Mn3Pt12Ga in P4/mmm was studied in r2SCAN, where its formation enthalpy equals -0.5 eV per atom.
BaAu2Sb2 in P21/m was studied in r2SCAN, where its ω_max(Γ) without LO-TO splitting equals 154 cm-1, its lowest optic-mode frequency ω_opt,min equals 33 cm-1 and its frequency ω for in-phase motion of barium and its periodic copies equals 74.5 cm-1.
Within r2SCAN, AgCuCdSiSe4 in I-4 is found to have an ε_elec from r2SCAN of 8.09.
Within r2SCAN, Yb2MgS4 in Fd-3m is found to have a formation enthalpy of -1.9 eV per atom.
Within r2SCAN+U, Ni15Ti4O24 in P-3m1 is found to have a Λ50 (r2SCAN+U phonon BTE, 300 K) of 137.0 nm and a relative weight of four-phonon processes in the scattering of heat-conducting phonons at room temperature (r2SCAN+U Boltzmann transport) of 3.1 %.
Within r2SCAN+U, Bi17W3O33 in P1 is found to have a cell volume per atom of 16 A^3/atom.
When Ca3Al2O6 (Pa-3) is measured, the Young's modulus is 145 GPa. C3A in R-3 was studied in r2SCAN, where its G equals 57 GPa and its elastic modulus (E) equals 146 GPa.
Sr3CaO4 in Pm-3m was studied in HSE06, where its theoretical smallest valence-to-conduction band separation at the same k-point equals 4.86 eV and its theoretical electronic band gap Eg with SOC included equals 4.83 eV.
ScZr2N3 in I4/mmm was studied in r2SCAN, where its electron-phonon resistivity at room temperature along the direction of highest conductivity equals 13.01 μΩ-cm.
LaCO in C2/m was studied in r2SCAN+rVV10, where its density ρ equals 5.40 g/cm³, its formation energy with respect to competing phases equals 49 meV atom⁻¹ and its cohesive energy equals 7.08 eV per atom.
Sr2Bi2S5 in P-3m1 was studied in HSE06, where its theoretical band gap Eg equals 1.7 eV.
Bi2Mg4O9 in P-3c1 was studied in r2SCAN, where its max. principal κL (300 K, BTE, r2SCAN) equals 9.07 W/(m K).